RP-structured Sr<sub>5</sub>Ti<sub>4</sub>O<sub>13</sub>, (001) film at +3% biaxial strain, space group Cmc21, the ideal Ruddlesden-Popper cell's axes a ≤ b, single domain at 0 K and fixed strain | DFT-PBEsol (remark: the same calculation in r2SCAN+rVV10 missed its lab check; the cell is polar, so this may be a frozen ferroelectric's response) | smallest principal static dielectric constant ε<sub>s</sub>,min 31.2 | intermediate principal component of the diagonalized static dielectric tensor 37.0 | largest eigenvalue of the static dielectric tensor 61.1
rutile-structured TiO<sub>2</sub> with Ti-site Hf substitution (1 in 8 f.u.), stress-free, space group C2/m, the ideal rutile cell's axes a ≤ b, single domain at 0 K and fixed strain | DFT-PBEsol (remark: the same calculation in r2SCAN+rVV10 missed its lab check; undoped rutile TiO2 comes out much too soft) | smallest principal static dielectric constant ε<sub>s</sub>,min 152 | intermediate principal component of the diagonalized static dielectric tensor 243 | largest eigenvalue of the static dielectric tensor 335
rutile-type TiO<sub>2</sub> with 2 substitutional N and 1 vacancy, both on the O sublattice, per 8 formula units, single-domain Imm2 phase, lowest-energy configuration sampled, clamped at its stress-free lattice, 0 K, parent rutile axes ordered a ≤ b | DFT-PBEsol (remark: the same calculation in r2SCAN+rVV10 missed its lab check; undoped rutile TiO2 comes out much too soft) | smallest principal static dielectric constant ε<sub>s</sub>,min 56.8 | intermediate principal component of the diagonalized static dielectric tensor 72.3 | largest eigenvalue of the static dielectric tensor 105
TiO<sub>2</sub>:Al (rutile, 2 Al_Ti + 1 V_O in 8 f.u.), most stable candidate in the search, -1% biaxially strained (001) layer with Cm symmetry, rutile prototype axes with b ≥ a, monodomain at 0 K with no strain relaxation | DFT (LDA) (remark: the same calculation in r2SCAN+rVV10 missed its lab check; undoped rutile TiO2 comes out much too soft) | smallest principal static dielectric constant ε<sub>s</sub>,min 27.5 | intermediate principal component of the diagonalized static dielectric tensor 38.4 | largest eigenvalue of the static dielectric tensor 64.9
anatase TiO<sub>2</sub> supercell of 16 formula units with 2 Ti replaced by La and 1 O vacancy, space group P1, lowest-energy configuration sampled, fully relaxed at zero pressure, a ≤ b in the parent anatase frame, single domain, strain held fixed, 0 K | r2SCAN+rVV10 with PBEsol's Born charges and ε∞ (remark: this method missed its lab check; the anatase cell is partly reconstructed; functionals give different space groups; the cell is polar, so this may be a frozen ferroelectric's response) | smallest principal static dielectric constant ε<sub>s</sub>,min 24.8 | intermediate principal component of the diagonalized static dielectric tensor 41.0 | largest eigenvalue of the static dielectric tensor 63.6
perovskite phase of LaScO<sub>3</sub>, (110)-oriented film under 0% biaxial strain, space group P-1, pseudocubic axes with a ≤ b, single domain, 0 K, constant strain | DFT (LDA) (remark: not checked against measurements) | smallest principal static dielectric constant ε<sub>s</sub>,min 28.3 | intermediate principal component of the diagonalized static dielectric tensor 30.5 | largest eigenvalue of the static dielectric tensor 31.3
rutile-based superlattice of TiO<sub>2</sub> and GeO<sub>2</sub> layered parallel to the (110) plane, 3 and 1 cation planes in turn, stress-free, space group Pmmm, the ideal rutile cell's axes a ≤ b, single domain at 0 K and fixed strain | DFT-PBEsol (remark: the same calculation in r2SCAN+rVV10 missed its lab check; undoped rutile TiO2 comes out much too soft) | smallest principal static dielectric constant ε<sub>s</sub>,min 56.6 | intermediate principal component of the diagonalized static dielectric tensor 128 | largest eigenvalue of the static dielectric tensor 760
anatase polymorph of TiO<sub>2</sub> doped substitutionally with 2 Y (for Ti) and interstitially with 2 Li per 8 formula units, energetically most favorable arrangement found, stress-free cell (P-1), referred to ideal anatase axes with a ≤ b, mechanically clamped single-domain response at 0 K | r2SCAN+rVV10 with PBEsol's Born charges and ε∞ (remark: this method missed its lab check; the anatase cell is partly reconstructed) | smallest principal static dielectric constant ε<sub>s</sub>,min 23.9 | intermediate principal component of the diagonalized static dielectric tensor 31.6 | largest eigenvalue of the static dielectric tensor 46.7
(Ga + Cl)-doped rutile TiO<sub>2</sub> (8-f.u. cell, 1 Ti replaced with Ga, 1 O replaced with Cl), minimum-energy arrangement among those tried, cell and ions relaxed to zero stress, Cm, a ≤ b along the undistorted rutile axes, single-domain state, fixed cell, 0 K | DFT (LDA) (remark: the same calculation in r2SCAN+rVV10 missed its lab check; a very soft mode makes the permittivity uncertain along one axis; the cell is polar, so this may be a frozen ferroelectric's response; undoped rutile TiO2 comes out much too soft) | smallest principal static dielectric constant ε<sub>s</sub>,min 41.3 | intermediate principal component of the diagonalized static dielectric tensor 102 | largest eigenvalue of the static dielectric tensor 173
TiO<sub>2</sub>:B (rutile, 2 B_Ti + 1 V_O in 16 f.u.), lowest-energy configuration found, relaxed to zero stress, space group P1, ideal rutile axes with a ≤ b, single domain at 0 K and constant strain | DFT-PBEsol (remark: the same calculation in r2SCAN+rVV10 missed its lab check; the cell is polar, so this may be a frozen ferroelectric's response; undoped rutile TiO2 comes out much too soft) | smallest principal static dielectric constant ε<sub>s</sub>,min 73.0 | intermediate principal component of the diagonalized static dielectric tensor 101 | largest eigenvalue of the static dielectric tensor 102
rutile-structured TiO<sub>2</sub> with Ti-site Ge substitution (5 in 8 f.u.), one quasi-random cell, stress-free, space group Immm, the ideal rutile cell's axes a ≤ b, single domain at 0 K and fixed strain | DFT-PBEsol (remark: the same calculation in r2SCAN+rVV10 missed its lab check; undoped rutile TiO2 comes out much too soft) | smallest principal static dielectric constant ε<sub>s</sub>,min 25.4 | intermediate principal component of the diagonalized static dielectric tensor 47.6 | largest eigenvalue of the static dielectric tensor 48.0
rutile-based superlattice of TiO<sub>2</sub> and SiO<sub>2</sub> layered parallel to the (001) plane, 3 and 1 cation planes in turn, stress-free, space group Amm2, the ideal rutile cell's axes a ≤ b, single domain at 0 K and fixed strain | DFT-PBEsol (remark: the same calculation in r2SCAN+rVV10 missed its lab check; the cell is polar, so this may be a frozen ferroelectric's response; undoped rutile TiO2 comes out much too soft) | smallest principal static dielectric constant ε<sub>s</sub>,min 37.2 | intermediate principal component of the diagonalized static dielectric tensor 44.8 | largest eigenvalue of the static dielectric tensor 101
perovskite SrTiO<sub>3</sub> with 1 Sc_Ti and 1 Ta_Ti substitutions in 4 formula units, most stable configuration found, fully relaxed, P1 symmetry, pseudocubic a ≤ b ≤ c, clamped single-domain values at 0 K | r2SCAN+rVV10 with PBEsol's Born charges and ε∞ (remark: this method missed its lab check; functionals disagree over twofold along one direction; functionals disagree on how polar it is; the cell is polar, so this may be a frozen ferroelectric's response; its symmetry isn't settled; omits the quantum motion that keeps real SrTiO3 non-polar) | smallest principal static dielectric constant ε<sub>s</sub>,min 68.2 | intermediate principal component of the diagonalized static dielectric tensor 77.9 | largest eigenvalue of the static dielectric tensor 119
perovskite SrHfO3 with 1 Ga for Hf and 1 F for O in 8 formula units, lowest arrangement found, stress-free, space group P1, pseudocubic axes a ≤ b ≤ c, single domain at 0 K and fixed strain | DFT-PBEsol (remark: the same calculation in r2SCAN+rVV10 missed its lab check) | smallest principal static dielectric constant ε<sub>s</sub>,min 24.0 | intermediate principal component of the diagonalized static dielectric tensor 26.6 | largest eigenvalue of the static dielectric tensor 33.1
rutile TiO2 with 1 Bi for Ti and 1 Ta for Ti in 8 formula units, lowest arrangement found, stress-free, space group Cm, the ideal rutile cell's axes a ≤ b, single domain at 0 K and fixed strain | r2SCAN+rVV10 with PBEsol's Born charges and ε∞ (remark: this method missed its lab check; the cell is polar, so this may be a frozen ferroelectric's response; undoped rutile TiO2 comes out much too soft) | smallest principal static dielectric constant ε<sub>s</sub>,min 49.4 | intermediate principal component of the diagonalized static dielectric tensor 75.7 | largest eigenvalue of the static dielectric tensor 76.4
rutile TiO2, (110) film clamped to the lattice of RuO2, space group Cmm2, the ideal rutile cell's axes a ≤ b, single domain at 0 K and fixed strain | DFT-PBEsol (remark: the same calculation in r2SCAN+rVV10 missed its lab check; the cell is polar, so this may be a frozen ferroelectric's response; undoped rutile TiO2 comes out much too soft) | smallest principal static dielectric constant ε<sub>s</sub>,min 71.8 | intermediate principal component of the diagonalized static dielectric tensor 79.6 | largest eigenvalue of the static dielectric tensor 144
TiO<sub>2</sub> in the rutile structure, (111) epilayer, in-plane biaxial strain -0.5%, space group C2/m, rutile prototype axes a ≤ b, monodomain, strain clamped, T = 0 K | DFT (LDA) (remark: the same calculation in r2SCAN+rVV10 missed its lab check; functionals disagree over twofold along one direction; undoped rutile TiO2 comes out much too soft) | smallest principal static dielectric constant ε<sub>s</sub>,min 153 | intermediate principal component of the diagonalized static dielectric tensor 193 | largest eigenvalue of the static dielectric tensor 287
rutile-based superlattice of TiO<sub>2</sub> and GeO<sub>2</sub> layered parallel to the (100) plane, period of 7 + 1 cation planes, zero-stress cell, P2/m symmetry, axes of the ideal rutile cell, single domain, constant strain, T = 0 K | DFT (LDA) (remark: the same calculation in r2SCAN+rVV10 missed its lab check; undoped rutile TiO2 comes out much too soft) | smallest principal static dielectric constant ε<sub>s</sub>,min 71.0 | intermediate principal component of the diagonalized static dielectric tensor 105 | largest eigenvalue of the static dielectric tensor 245
anatase polymorph of TiO<sub>2</sub> doped substitutionally with 1 Ga (for Ti) and interstitially with 1 H per 8 formula units, space group P1, lowest-energy configuration sampled, fully relaxed at zero pressure, a ≤ b in the parent anatase frame, single domain, strain held fixed, 0 K | DFT-PBEsol (remark: the same calculation in r2SCAN+rVV10 missed its lab check) | smallest principal static dielectric constant ε<sub>s</sub>,min 24.3 | intermediate principal component of the diagonalized static dielectric tensor 52.4 | largest eigenvalue of the static dielectric tensor 58.3
perovskite phase of SrCeO<sub>3</sub>, equilibrium Pnma lattice, pseudocubic a, b, c from shortest to longest, single domain under constant strain at 0 K | DFT (LDA) | smallest principal static dielectric constant ε<sub>s</sub>,min 20.3 | intermediate principal component of the diagonalized static dielectric tensor 21.3 | largest eigenvalue of the static dielectric tensor 31.0
(Dy + F)-doped rutile TiO<sub>2</sub> (8-f.u. cell, 1 Ti replaced with Dy, 1 O replaced with F), minimum-energy arrangement among those tried, cell and ions relaxed to zero stress, Cm, a ≤ b along the undistorted rutile axes, single-domain state, fixed cell, 0 K | DFT-PBEsol (remark: the same calculation in r2SCAN+rVV10 missed its lab check; undoped rutile TiO2 comes out much too soft) | smallest principal static dielectric constant ε<sub>s</sub>,min 24.6 | intermediate principal component of the diagonalized static dielectric tensor 60.8 | largest eigenvalue of the static dielectric tensor 98.1
(Sc, W) co-doped anatase TiO<sub>2</sub> (2 Sc_Ti + 1 W_Ti in 16 f.u.), space group C2, lowest-energy configuration sampled, fully relaxed at zero pressure, a ≤ b in the parent anatase frame, single domain, strain held fixed, 0 K | DFT-PBEsol (remark: the same calculation in r2SCAN+rVV10 missed its lab check; a very soft mode makes the permittivity uncertain along one axis; functionals give different space groups) | smallest principal static dielectric constant ε<sub>s</sub>,min 24.8 | intermediate principal component of the diagonalized static dielectric tensor 124 | largest eigenvalue of the static dielectric tensor 138
perovskite phase of SrHfO<sub>3</sub>, (001)-oriented film under -1% biaxial strain, space group P21/m, pseudocubic axes with a ≤ b, single domain, 0 K, constant strain | r2SCAN+rVV10 with PBEsol's Born charges and ε∞ (remark: not checked against measurements) | smallest principal static dielectric constant ε<sub>s</sub>,min 23.2 | intermediate principal component of the diagonalized static dielectric tensor 25.4 | largest eigenvalue of the static dielectric tensor 29.9
anatase TiO2 with 3 Sc for Ti and 1 interstitial Sc in 16 formula units, lowest arrangement found, stress-free, space group P1, the ideal anatase cell's axes a ≤ b, single domain at 0 K and fixed strain | r2SCAN+rVV10 with PBEsol's Born charges and ε∞ (remark: this method missed its lab check; the cell is polar, so this may be a frozen ferroelectric's response) | smallest principal static dielectric constant ε<sub>s</sub>,min 21.5 | intermediate principal component of the diagonalized static dielectric tensor 75.9 | largest eigenvalue of the static dielectric tensor 85.9